DFT results

With r²SCAN+U shifted to the HSE06 gap, we obtain for MnCr₂WO₈ (Cmmm) a zero-frequency electronic refractive index of 2.60, an electronic part of the relative permittivity (ε_el) of 6.73, an index of refraction at 589 nm of 3.18, a static electronic birefringence of 0.312, a birefringence at a wavelength of 589 nm of 0.677 and a direct absorption edge (α = 1 μm⁻¹) of 2.01 eV.

With r²SCAN shifted to the HSE06 gap, we obtain for Li₂Y₂PaS₆ (C2/m) a zero-frequency electronic refractive index of 2.29, an electronic part of the relative permittivity (ε_el) of 5.25, an index of refraction at 589 nm of 2.46, a static electronic birefringence of 0.179, a birefringence at a wavelength of 589 nm of 0.389 and a direct absorption edge (α = 1 μm⁻¹) of 1.81 eV.

With r²SCAN+rVV10 shifted to the HSE06 gap, we obtain for Tl₃Ce₂PrS₆ (C2/m) a zero-frequency electronic refractive index of 2.35, an electronic part of the relative permittivity (ε_el) of 5.52, an index of refraction at 589 nm of 2.45, a static electronic birefringence of 0.001, a birefringence at a wavelength of 589 nm of 0.009 and a direct absorption edge (α = 1 μm⁻¹) of 2.80 eV.

With r²SCAN+rVV10 shifted to the HSE06 gap, we obtain for C₁₀H₁₂Br₂O₄ (P2₁/c) a zero-frequency electronic refractive index of 1.78, an electronic part of the relative permittivity (ε_el) of 3.16, an index of refraction at 589 nm of 1.85, a static electronic birefringence of 0.390, a birefringence at a wavelength of 589 nm of 0.516 and an Abbe value of 13.